zinc-blende Ge0.5Si0.5, substitutional Pd on the Ge site (PdGe) by DD-RSH-CAM (remark: less sure for a partly filled d or f shell) => (0/+) thermodynamic transition level above the valence band edge 0.13 eV, (0/+) thermodynamic transition level below the conduction band edge 0.88 eV
ordered Mg0.5Zn0.5Se in P-4m2, #115, interstitial W atom (W_i), ordered alloy by hybrid DFT (HSE06) (remark: a lower state may be missing; spin-orbit coupling matters here, and is left out; less sure for a partly filled d or f shell; the host's gap may be too narrow; this method missed its lab check) => (2+/3+) thermodynamic transition level above the valence band edge 1.02 eV, (2+/3+) thermodynamic transition level below the conduction band edge 1.92 eV, (+/2+) thermodynamic transition level above the valence band edge 1.84 eV, (+/2+) thermodynamic transition level below the conduction band edge 1.10 eV, (0/+) thermodynamic transition level above the valence band edge 2.67 eV, (0/+) thermodynamic transition level below the conduction band edge 0.27 eV
wurtzite gallium mononitride, P–F complex (P_N–F_i), total spin moment of 1 μB in the 0 charge state and 0 μB in the -1 charge state by DFT (r2SCAN) (remark: one charge is never the lowest (negative U); this method missed its lab check) => (−/0) thermodynamic transition level above the valence band edge 0.73 eV, (−/0) thermodynamic transition level below the conduction band edge 1.63 eV
Al2SbAs in P-4m2, Br on As's site, an ordered alloy by hybrid DFT (HSE06) (remark: spin-orbit coupling matters here, and is left out; a less sure level; may be too deep) => (+/2+) thermodynamic transition level above the valence band edge 1.14 eV, (+/2+) thermodynamic transition level below the conduction band edge 0.21 eV
monoclinic hafnium dioxide, F–Zr complex (FO–ZrHf), ground-state configuration in each charge state by hybrid DFT (HSE06) (remark: its two charges lie on unlike sites or axes; not checked against measurements) => (0/+) thermodynamic transition level above the valence band edge 5.19 eV, pressure coefficient of the (+1/0) transition level relative to the valence band maximum 14 meV/GPa, pressure coefficient of the depth of the (+1/0) charge transition level below the conduction band edge -13 meV/GPa
α-Al2O3 in R-3c, La on Al's site next to Si on Al's site, in its lowest form at each charge by DD-r2SCAN (remark: the pair may not be bound; not checked against measurements) => (+/2+) thermodynamic transition level above the valence band edge 1.44 eV, pressure coefficient of the (+2/+1) transition level relative to the valence band maximum -9 meV/GPa, pressure coefficient of the depth of the (+2/+1) charge transition level below the conduction band edge 60 meV/GPa
Ag interstitial in a-Al2O3, average of the lowest-energy sites of the cells by DD-PBE0 on r2SCAN geometries (remark: not checked against measurements; a learned potential made the glass) => (+/2+) thermodynamic transition level above the valence band edge 1.72 eV, (−/+) thermodynamic transition level above the valence band edge 5.31 eV
ordered Hf0.5Zr0.5O2 in Cmmm, #65, substitutional Li on the Zr site (LiZr) by r2SCAN with HSE06 band edges + a polaron self-interaction correction (remark: the host's gap may be too narrow; the carriers probably lie mostly on the host's atoms) => (2−/+) thermodynamic transition level above the valence band edge 1.01 eV, (2−/+) thermodynamic transition level below the conduction band edge 4.29 eV, (3−/2−) thermodynamic transition level above the valence band edge 1.20 eV, (3−/2−) thermodynamic transition level below the conduction band edge 4.10 eV